First-principles data

| Formula | Functional | Remark | Result |
|---|---|---|---|
| silver atom replacing sulfur in a free-standing 2H-WS₂ monolayer | rev-vdW-DF2 | not checked against measurements | formation energy when neutral (from fcc Ag and α-S) 3.72 eV |
| cross-layer V_Te–O_Te complex in freestanding single-layer 2H-MoTe₂ | DFT-HSE06 | a lower bound, as the guest's own compounds aren't counted; not checked against measurements | formation energy at q = 0 under molybdenum-rich conditions with O₂ gas as the oxygen source -0.34 eV; formation energy at q = 0 under tellurium-rich conditions with O₂ gas as the oxygen source 0.66 eV |
| Y adatom defect in free-standing monolayer MoS₂ (2H phase) | rev-vdW-DF2 | the same atoms are lower as another defect; not checked against measurements | neutral-defect formation energy with μ_Y from hcp Y 1.66 eV |
| tellurium atom replacing selenium in a free-standing 2H-MoSe₂ monolayer | rev-vdW-DF2 | not checked against measurements | q = 0 formation energy w.r.t. solid Te and solid Se 0.70 eV |
| Ni_Se in free-standing monolayer 1T-PtSe₂ | DFT-HSE06 | depends on the cell's size; a hybrid suits the metal reservoir poorly; not checked against measurements | formation energy when neutral (from fcc Ni and solid Se) 1.81 eV |
| Zr on W's site beside O on Se's site in free-standing monolayer 2H-WSe2 | r2SCAN+rVV10 | not checked against measurements | formation energy when neutral (from hcp Zr, O2 gas, bcc W and solid Se) -3.43 eV |
| h-BN (monolayer, free-standing), defect: O_N | DFT-HSE06 | not checked against measurements | formation energy when neutral (from O2 gas and N2 gas) 1.54 eV |
| Mg_Sn in free-standing monolayer 1T-SnS₂ | r2SCAN+rVV10 | a lower bound, as the guest's own compounds aren't counted; not checked against measurements | neutral defect formation energy under Sn-rich conditions, with μ_Mg referenced to hcp Mg 0.01 eV; neutral defect formation energy under S-rich conditions, with μ_Mg referenced to hcp Mg -1.37 eV |
| Zn on Sn's site in free-standing monolayer 1T-SnSe2 | r2SCAN+rVV10 | a lower bound, as the guest's own compounds aren't counted; not checked against measurements | neutral defect formation energy under Sn-rich conditions, with μ_Zn referenced to hcp Zn 1.23 eV; neutral defect formation energy under Se-rich conditions, with μ_Zn referenced to hcp Zn 0.12 eV |
| free-standing SnO monolayer with N at the O site | r2SCAN+rVV10 | not checked against measurements | formation energy when neutral (from N2 gas and O2 gas) 4.18 eV |
| free-standing InSe monolayer with Br at the Se site | rev-vdW-DF2 | depends on the cell's size; a lower bound, as the guest's own compounds aren't counted; not checked against measurements | In-rich formation energy for charge state q = 0, with bromine supplied from solid Br -0.32 eV; Se-rich formation energy for charge state q = 0, with bromine supplied from solid Br 0.57 eV |